Calculated properties

According to r2SCAN+rVV10, SnTi6Te [Pm-3] has a formation energy from the elements of -0.39 eV/atom.
At the r2SCAN+rVV10 level, Bi2Ni [Fm-3m] shows a formation energy from the elements of 0.09 eV/atom.
At the DFT (r2SCAN) level, HgCsSb [I4/mmm] shows a formation energy from the elements of -0.38 eV/atom.
At the r2SCAN+rVV10 level, PdRb4 [P-3m1] shows a formation energy from the elements of 0.09 eV/atom.
At the DFT (r2SCAN) level, LuCa2Se2S [P-3m1] shows a formation energy from the elements of -2.19 eV/atom.
According to r2SCAN+rVV10, RhPS [R3] has a formation energy from the elements of -0.88 eV/atom.
At the DFT (r2SCAN) level, Sn3CrInZn7ON11 [Pm] shows a formation energy from the elements of -0.25 eV/atom.
At the DFT (r2SCAN) level, ZnBeS2 [Pna21] shows a formation energy from the elements of -1.09 eV/atom.
According to DFT (PBEsol), BiSF [P4/nmm] has a formation energy from the elements of -1.29 eV/atom.
According to DFT (r2SCAN), GaNiO2 [P21/m] has a formation energy from the elements of -1.45 eV/atom.
According to DFT (r2SCAN), NbSc3B6 [Amm2] has a formation energy from the elements of -0.79 eV/atom.
According to DFT (r2SCAN), Nb7BaO9 [P4/mmm] has a formation energy from the elements of -2.52 eV/atom.
At the hybrid DFT (HSE06) level, ordered Mg0.5Zn0.5S [P-4m2] shows a formation energy from the elements of -1.26 eV/atom.
According to r2SCAN+rVV10, Si2O3CN2 [R32] has a formation energy from the elements of -1.79 eV/atom.
According to optB88-vdW, Tl3GeTe3 [R-3] has a formation energy from the elements of -0.21 eV/atom.
At the DFT (r2SCAN) level, ZnTl2SiTe4 [I-42m] shows a formation energy from the elements of -0.36 eV/atom.
At the r2SCAN+rVV10 level, Rh3GaCo2S8 [R-3m] shows a formation energy from the elements of -0.64 eV/atom.
According to DFT (r2SCAN), Be2Si5N8 [P-42m] has a formation energy from the elements of -1.24 eV/atom.
At the r2SCAN+U level, NaNi3O6 [C2/m] shows a formation energy from the elements of -1.01 eV/atom.
According to DFT (r2SCAN), Al2Ga7Cu2W4Ge [P-42m] has a formation energy from the elements of -0.02 eV/atom.
According to rev-vdW-DF2, BeSiS3 [C2221] has a formation energy from the elements of -0.84 eV/atom.
At the DFT (r2SCAN) level, Mg2Tm5S8 [I4/mmm] shows a formation energy from the elements of -2.10 eV/atom.
According to r2SCAN+rVV10, ZnAg2GeTe4 [Pc] has a formation energy from the elements of -0.18 eV/atom.
At the r2SCAN+rVV10 level, CuAu-ordered GaAs0.5P0.5 shows a formation energy from the elements of -0.47 eV/atom.
According to r2SCAN+rVV10, Ca4O2F6 [Cmmm] has a formation energy from the elements of -3.68 eV/atom.
At the hybrid DFT (HSE06) level, Mo2Ge3Te [Cm] shows a formation energy from the elements of -0.04 eV/atom.
According to DFT (r2SCAN), Pt2MgBaO6 [Cmcm] has a formation energy from the elements of -1.69 eV/atom.
According to r2SCAN+rVV10, NaH [Fm-3m] has a formation energy from the elements of -0.30 eV/atom. In the lab, it shows a formation enthalpy of -56 kJ/mol (298 K, calorimetry).
According to DFT (r2SCAN), delafossite ScCuO2 [R-3m] has a formation energy from the elements of -2.58 eV/atom.
At the DFT (r2SCAN) level, ReWB4 [Pmma] shows a formation energy from the elements of -0.41 eV/atom.
At the HSE06+D3 level, CuAg2AsSe4 [I-4] shows a formation energy from the elements of -0.11 eV/atom.
At the hybrid DFT (HSE06) level, Nb2Ta2AgLi3O12 [Pn-3] shows a formation energy from the elements of -2.52 eV/atom.